Computed values

In6Se7 [P21/m, No. 11] by PET-OMAD-S (machine-learned potential) => G_VRH 16.85 GPa, modulus of elasticity (Hill average) 43.97 GPa, polycrystalline Poisson's ratio ν (Hill average) 0.304, longitudinal acoustic velocity (polycrystalline average) 3.092 km s⁻¹, transverse wave speed cT in a polycrystalline solid 1.640 km s⁻¹, θD from elastic constants 185.8 K
CdHgS2 [P-4m2, No. 115] by PBE+D3 => G_VRH 14.19 GPa, modulus of elasticity (Hill average) 39.86 GPa, elastic stiffness c11 98.25 GPa, elastic stiffness c12 48.59 GPa, elastic stiffness c13 64.03 GPa
Hf3NbTi2N6 [C2/m, No. 12] by PET-OMAD-S (machine-learned potential) => G_VRH 148.7 GPa, modulus of elasticity (Hill average) 377.4 GPa, polycrystalline Poisson's ratio ν (Hill average) 0.269, longitudinal acoustic velocity (polycrystalline average) 6.680 km s⁻¹, transverse wave speed cT in a polycrystalline solid 3.753 km s⁻¹, θD from elastic constants 566.1 K
Sc2YN3 [P-3m1, No. 164] by SevenNet-0 (machine-learned potential) => G_VRH 102.6 GPa, modulus of elasticity (Hill average) 260.8 GPa, elastic stiffness c11 325.1 GPa, elastic stiffness c12 126.8 GPa, elastic stiffness c13 119.4 GPa, elastic stiffness c33 327.6 GPa
NiAgCu2 [R-3m, No. 166] by EAM (force field) => G_VRH 29.34 GPa, modulus of elasticity (Hill average) 81.11 GPa, elastic stiffness c11 158.0 GPa, elastic stiffness c12 90.02 GPa, elastic stiffness c13 83.80 GPa, elastic stiffness c33 207.3 GPa
NaLaHf2O6 [P4/mmm, No. 123] by MACE-MPA-0+D3(BJ) (machine-learned potential) => G_VRH 80.09 GPa, modulus of elasticity (Hill average) 209.1 GPa, elastic stiffness c11 330.4 GPa, elastic stiffness c12 80.79 GPa, elastic stiffness c13 111.5 GPa, elastic stiffness c33 343.5 GPa
Sr2OI2 [Cmmm, No. 65] by SevenNet-0+D3(BJ) (machine-learned potential) => G_VRH 15.15 GPa, modulus of elasticity (Hill average) 39.46 GPa, polycrystalline Poisson's ratio ν (Hill average) 0.302, longitudinal acoustic velocity (polycrystalline average) 3.297 km s⁻¹, transverse wave speed cT in a polycrystalline solid 1.755 km s⁻¹, θD from elastic constants 187.8 K
SnSiS4 [P-4m2, No. 115] by SevenNet-l3i5+D3(BJ) (machine-learned potential) => G_VRH 12.34 GPa, modulus of elasticity (Hill average) 31.88 GPa, elastic stiffness c11 109.2 GPa, elastic stiffness c12 -2.28 GPa, elastic stiffness c13 11.92 GPa, elastic stiffness c33 21.53 GPa
InAuSb2 [P3m1] by PET-OMat-S (machine-learned potential) => G_VRH 6.70 GPa, modulus of elasticity (Hill average) 19.10 GPa, elastic stiffness c11 49.93 GPa, elastic stiffness c12 38.36 GPa, elastic stiffness c13 36.08 GPa, elastic stiffness c33 69.59 GPa
MoSeTe [P-6m2, No. 187] by rev-vdW-DF2 => G_VRH 33.43 GPa, modulus of elasticity (Hill average) 80.47 GPa, elastic stiffness c11 151.4 GPa, elastic stiffness c12 35.87 GPa, elastic stiffness c13 12.41 GPa
InAgO [Cmme, No. 67] by SevenNet-l3i5 (machine-learned potential) (remark: doubtful: it relaxed to a cell whose proportions differ from the given one's by over 8%) => G_VRH 9.03 GPa, modulus of elasticity (Hill average) 25.50 GPa
Na4PtPd [R-3m, No. 166] by PET-OMat-S (machine-learned potential) => G_VRH 7.49 GPa, modulus of elasticity (Hill average) 20.08 GPa, elastic stiffness c11 31.50 GPa, elastic stiffness c12 16.17 GPa, elastic stiffness c13 16.31 GPa, elastic stiffness c33 28.61 GPa
InGa2N3 [P3m1, No. 156] by DFT-LDA => G_VRH 83.70 GPa, modulus of elasticity (Hill average) 216.8 GPa, elastic stiffness c11 292.7 GPa, elastic stiffness c12 118.9 GPa, elastic stiffness c13 102.0 GPa
SnGe3Se2Te2 [C2/m, No. 12] by MACE-MPA-0 (machine-learned potential) => G_VRH 25.90 GPa, modulus of elasticity (Hill average) 66.14 GPa